Calculated properties

zinc-blende GaAs (F-43m), point defect V_{Ga}, charge -2, spin 1/2, about C3v symmetry, nucleus: Ga with 4 As at 2.45 to 2.46 Å, 4.73 Å from the atom with the most spin, mean of 3 alike by r2SCAN on HSE06 geometries (remark: sensitive to the k-mesh; the isotropic part lacks core polarization; in a test radical the isotropic part was over 25% off the all-electron value) → Fermi contact term for ⁶⁹Ga -10.8 MHz, Ga-69 dipolar hyperfine constant A_dip (A∥ = A_iso + 2A_dip) -0.34 MHz
alpha-MoSi2 (I4/mmm), point defect Sb_{Mo} by RPBE (remark: not checked against measurements) → lowest eigenvalue of the elastic dipole tensor (positive for lattice expansion) 18.1 eV, middle principal value of the elastic dipole tensor Pij (positive = expands the crystal) 21.9 eV, largest principal value of the elastic dipole tensor (positive for lattice expansion) 21.9 eV
H interstitial in amorphous InGaZnO4, 168-atom cell, configuration 1 by HISS (remark: a learned potential made the glass; the activation energy is too high, to judge by measurements; the highest saddle's energy is only estimated) → long-range Em from the lowest-energy site in the +1 charge state 1.64 eV
ordered Hf0.5Zr0.5O2 (P21), point defect C_{Hf}, ordered phase of the alloy by DD-RSH-CAM (remark: a charge may not be stable; the carriers may be the host's own) → transition level (4+/3+) above Ev 1.28 eV, transition level (4+/3+) below Ec 5.46 eV, triple donor level (3+/2+) above Ev 1.49 eV, triple donor level (3+/2+) below Ec 5.25 eV, double donor level (2+/+) above Ev 1.63 eV, double donor level (2+/+) below Ec 5.11 eV
β-Si3N4(0001) with 6.0 × 10^14 cm⁻² NH2 and 6.0 × 10^14 cm⁻² NH, etch step (*N)2(*NH)Si(NH2) + HBr(g) → (*N)2(*NH)SiBr + NH3(g) (HBr replacing NH2), simulation cell with a 1.50 nm² cross-section parallel to the surface by transition-state theory on ωB97M-V//r2SCAN+rVV10 with a CCSD(T) cluster correction (remark: r2SCAN+rVV10 missed its lab check on barriers; a higher saddle may lie on the way; the saddle covers only a later part of the step) → log10(rate/s⁻¹) per free site, from the gas at 1 Torr and 25 °C -16.1, log10(rate/s⁻¹) per free site, from the gas at 1 Torr and 250 °C -8.1, log10(rate/s⁻¹) per free site, from the gas at 1 Torr and 600 °C -3.7, log10 of the rate constant of crossing the barrier in s⁻¹ from the start of the path, 25 °C -20.2, log10 of the rate constant of crossing the barrier in s⁻¹ from the start of the path, 250 °C -5.9, log10 of the rate constant of crossing the barrier in s⁻¹ from the start of the path, 600 °C 1.8
gaseous RuF5, name: ruthenium pentafluoride by ωB97M-V//ωB97X-D3(BJ) (remark: a ground state's spin is unsure) → ruthenium 4d content of the orbital containing the added electron in the relaxed negative ion 50 %, fluorine 2p content of the orbital containing the added electron in the relaxed negative ion 43 %, r_rms (added-electron orbital, anion at its optimized geometry) 1.5 angstrom
M-phase (P21/c) ZrO2 (010) film with 6 layers of metal ions and vacuum on both sides, HCl coverage of 1 per 27 Å² on each side by r2SCAN on r2SCAN+rVV10 geometries (remark: not checked against measurements; sensitive to the arrangement of H) → abs. face-to-face vacuum-level offset 0.00 eV
NiSi (Pnma), MnP prototype, b < a < c setting, pure shear stress on (010) along [100], other strains free to relax by GGA-PBEsol (remark: not well converged with the k-mesh, so an early peak may not be real) → τ_true at shear strain γ = 14.9% 15.1 GPa, τ_true at shear strain γ = 15.8% 14.9 GPa, τ_true at shear strain γ = 16.2% 7.61 GPa, τ_true at shear strain γ = 16.6% 5.73 GPa, τ_true at shear strain γ = 17.5% 4.52 GPa